Ag2GeS3 (P21/c) by r2SCAN => ρ 4.67 g/cm³, energy relative to competing phases 11 meV per atom, cohesive energy 3.37 eV atom⁻¹ [experiment: Ag2GeS3 (orthorhombic, Cmc21): density = 4.82 g/cm³ (experimental)]
SrTa4O11 (P6322) by r2SCAN => ρ 7.81 g/cm³, energy relative to competing phases -15 meV per atom, cohesive energy 7.28 eV atom⁻¹
LiBa3Ti5Ta3O21 (Cmc21) by r2SCAN => ρ 6.13 g/cm³, energy relative to competing phases -2 meV per atom, cohesive energy 6.78 eV atom⁻¹
Ag2Al2TeSe3 (C2) by r2SCAN+rVV10 => ρ 5.13 g/cm³, energy relative to competing phases 26 meV per atom, cohesive energy 3.67 eV atom⁻¹
hexagonal Ni2Si by r2SCAN => ρ 7.56 g/cm³, energy relative to competing phases 50 meV per atom, cohesive energy 5.14 eV atom⁻¹, N(E_F) 0.56 per eV per atom [experiment: density = 7.91 g/cm³ (θ, hexagonal, high-temperature)]
PrFe4B4 (P42/n) by r2SCAN => ρ 6.86 g/cm³, energy relative to competing phases 53 meV per atom, N(E_F) 0.43 per eV per atom
NiInF6 (P-1) by r2SCAN => ρ 4.86 g/cm³, energy relative to competing phases 32 meV per atom, cohesive energy 3.86 eV atom⁻¹
Mo3Os2C (P4132) by r2SCAN => ρ 14.01 g/cm³, energy relative to competing phases 81 meV per atom, cohesive energy 6.80 eV atom⁻¹, N(E_F) 0.55 per eV per atom
CdAlSbSe (I212121) by r2SCAN+rVV10 => ρ 4.94 g/cm³, energy relative to competing phases 40 meV per atom, cohesive energy 3.12 eV atom⁻¹
rutile-type ZrO2 by r2SCAN => ρ 5.30 g/cm³, energy relative to competing phases 62 meV per atom, cohesive energy 7.47 eV atom⁻¹ [experiment: ZrO2 (P21/c): cohesive energy = 7.59 eV per atom (atomization enthalpy at 298 K, from measured heats, thermochemical cycle); ZrO2 (α, monoclinic, P21/c): density = 5.68 g/cm³ (293 K)]
ordered Hf0.2Ti0.8Te2 (P-3m1) by r2SCAN+rVV10 => ρ 6.52 g/cm³, energy relative to competing phases 6 meV per atom, cohesive energy 4.28 eV atom⁻¹, N(E_F) 0.38 per eV per atom
SrPbO2 (P21/c) by r2SCAN+rVV10 => ρ 7.65 g/cm³, energy relative to competing phases 34 meV per atom, cohesive energy 4.78 eV atom⁻¹
beta-TeO3 by r2SCAN+rVV10 => ρ 6.45 g/cm³, energy relative to competing phases -79 meV per atom, cohesive energy 3.77 eV atom⁻¹ [experiment: density = 5.08 g/cm³ (288 to 298 K)]
TiNb3C4 (Cmmm) by r2SCAN => ρ 7.08 g/cm³, energy relative to competing phases 1 meV per atom, cohesive energy 7.55 eV atom⁻¹, N(E_F) 0.36 per eV per atom
Sb3Te2 (R-3m) by r2SCAN+rVV10 => ρ 6.60 g/cm³, energy relative to competing phases 36 meV per atom, cohesive energy 2.73 eV atom⁻¹, N(E_F) 0.541 per eV per atom
CsInS2 (C2/c) by r2SCAN => ρ 4.00 g/cm³, energy relative to competing phases -70 meV per atom, cohesive energy 3.45 eV atom⁻¹
SrRuO4 (I41/a) by r2SCAN => ρ 4.79 g/cm³, energy relative to competing phases -1 meV per atom, cohesive energy 5.04 eV atom⁻¹
GeSe2 (I-42d) by r2SCAN => ρ 4.52 g/cm³, energy relative to competing phases 5 meV per atom, cohesive energy 3.29 eV atom⁻¹ [experiment: GeSe2 (orthorhombic): density = 4.345 g/cm³; GeSe2 (phase not stated): cohesive energy = 3.14 eV per atom (heats of formation)]
NdAsO4 (I41/a) by r2SCAN => ρ 6.16 g/cm³, energy relative to competing phases -186 meV per atom
La3ZnGaGe4 (Cm) by r2SCAN => ρ 6.65 g/cm³, energy relative to competing phases 15 meV per atom, cohesive energy 4.32 eV atom⁻¹, N(E_F) 0.20 per eV per atom
RbV(HPO3)2 (Cmc21) by r2SCAN+U => ρ 3.11 g/cm³, energy relative to competing phases -20 meV per atom
TmAsSe (P4/nmm) by r2SCAN+rVV10 => ρ 8.49 g/cm³, energy relative to competing phases 12 meV per atom, N(E_F) 0.12 per eV per atom
Ga4GeAs2Te (I-42m) by r2SCAN+rVV10 => ρ 5.38 g/cm³, energy relative to competing phases 15 meV per atom, cohesive energy 3.42 eV atom⁻¹
HfZrSb (I4/mmm) by r2SCAN => ρ 9.71 g/cm³, energy relative to competing phases -5 meV per atom, cohesive energy 5.52 eV atom⁻¹, N(E_F) 0.57 per eV per atom
CaY3Se4 (Cmmm) by r2SCAN+rVV10 => ρ 5.39 g/cm³, energy relative to competing phases 13 meV per atom, cohesive energy 5.36 eV atom⁻¹, N(E_F) 0.42 per eV per atom
SiS2 (P42/nmc) by r2SCAN+rVV10 => ρ 2.45 g/cm³, energy relative to competing phases 56 meV per atom, cohesive energy 4.35 eV atom⁻¹ [experiment: SiS2 (Ibam): density = 2020 kg/m³ (298 K), cohesive energy = 4.21 eV per atom (heats of formation)]
ZrReSi (P-62m) by r2SCAN => ρ 10.56 g/cm³, cohesive energy 6.80 eV atom⁻¹, N(E_F) 0.24 per eV per atom
TaGa2 (Cmmm) by optB86b-vdW => ρ 11.02 g/cm³, energy relative to competing phases 81 meV per atom, N(E_F) 0.35 per eV per atom
Y4Te7 (P-42m) by r2SCAN+rVV10 => ρ 6.28 g/cm³, energy relative to competing phases 35 meV per atom, cohesive energy 4.68 eV atom⁻¹, N(E_F) 0.14 per eV per atom
Ni4GeSi3 (P21/m) by r2SCAN => ρ 6.64 g/cm³, energy relative to competing phases 23 meV per atom, cohesive energy 4.97 eV atom⁻¹, N(E_F) 0.26 per eV per atom
NdGaO3 (Pnma) by HSE06 => ρ 7.53 g/cm³, energy relative to competing phases 21 meV per atom [experiment: density = 7.57 g/cm³ (orthorhombic, single crystal)]
orthorhombic CaMoO3 by r2SCAN => ρ 5.16 g/cm³, energy relative to competing phases 35 meV per atom, cohesive energy 5.86 eV atom⁻¹, N(E_F) 0.25 per eV per atom [experiment: density = 5.171 g/cm³ (perovskite type, X-ray cell volume)]